DD-PBE0 on HSE06 geometries run on ZnO, (Ag_Zn–Li_Zn) defect complex, charge -1, spin 1/2, about Cs symmetry, nucleus: Zn with 4 O at 1.94 to 1.99 Å, 3.0 Å from the atom with the most spin, mean of 2 alike finished: quadrupole coupling constant of ⁶⁷Zn = -9.27 MHz, atomic spin population (Voronoi partitioning) = 0.004 electrons
r²SCAN run on ordinary Ge–Ge bond with additional H in the vicinity of the interface of GeO2 with (001) germanium (model 2), d_int = 0.0 Å (in Ge, from interface #1) (remark: one site in one model; shallow levels aren't counted; the passivant doesn't stay bonded at the defect) finished: charge state of lowest formation energy over the whole Ge band gap = 1 e
HSE run on AlAs, (Te_As–v_As) defect complex, most stable geometry for each charge state (remark: the pair may not be bound; not checked against measurements) finished: relaxation volume (charge state +2, electron reservoir at the VBM) = 3.6 Å3, ΔV_rel (q = +2, EF = EC) = -3.3 Å3, minimum dE_f/dε over defect orientations for biaxial tensile strain in the (001) plane, q = +2, EF at the VBM = -39 meV/%, (dE_f/dε_∥)_max over orientations, (001) biaxial strain, tension positive, q = +2, EF = E_VBM = 25 meV/%, dE_f/dε for uniaxial stress ∥ [110] (ε > 0 in tension, q = +2, EF = E_VBM, min. over orientations) = -30 meV/%, max. dE_f/dε over orientations (uniaxial stress ∥ [110], tensile ε > 0, q = +2, EF = E_VBM) = 55 meV/%
HSE run on V_As near the Al2O3/In0.5Ga0.5As(110) interface, 0.6 Å into the In0.5Ga0.5As from interface 1, the upper (110) face of In0.5Ga0.5As against Al2O3, at a site bonded to 1 Al + 2 Ga + 1 In (remark: one site in one model; one charge is only metastable; this method missed its lab check) finished: vertical transition level relative to the valence band maximum of In0.5Ga0.5As, q = +3 → +2 = 0.61 eV, Franck-Condon shift in the final state of the +3 → +2 charge transition = 0.67 eV, total mass-weighted displacement, +3/+2 = 9.5 amu^½ Å
optB88-vdW on rev-vdW-DF2 geometries run on pristine RuAl(110), ordered monolayer of the carboxylic acid C12H22O2 (R-COOH → RCOO* + ½ H2, R = undec-10-enyl), 2-molecule cell, 3.19 molecules/nm² (remark: this kind of calculation missed its lab check; r2SCAN+rVV10's magnetism here may be an artefact; such changes were mostly too negative; noisy by about 0.05 eV) finished: coating-induced work function change = -0.77 eV
RPBE ΔSCF on r2SCAN+rVV10 geometries run on bare Pt(111), O atom (bonded to O, and to Pt of the surface) of intact adsorbed O2, coverage 0.94 per nm² (remark: not checked against measurements) finished: O 1s BE shift from O with 2 bonded H neighbors in H2O vapor (WF of the adsorbate-free surface added) = -3.72 eV
r²SCAN run on single B atom inserted into amorphous Ti60Ni40, averaged over supercells, no ZPE correction (remark: not checked against measurements; a site's energy may be too low, if the glass itself settled; a most stable site has a host atom moved to another place, and a lower one may have been missed; the chain of hops may not join up in DFT; a learned potential made the glass) finished: diffusion barrier = 1.74 eV
LDA run on europium-doped tetragonal HfO2 (space group P42/nmc) with Eu on 18.8% of its cation sites and compensating vacancies on 4.69% of its O sites, unstressed, disorder represented by a single Hf26Eu6O61 quasirandom cell (remark: not checked against measurements; the tetragonal cell is distorted, and is tetragonal only on average; nearer to cubic than to tetragonal) finished: orientationally averaged ε∞ = 5.03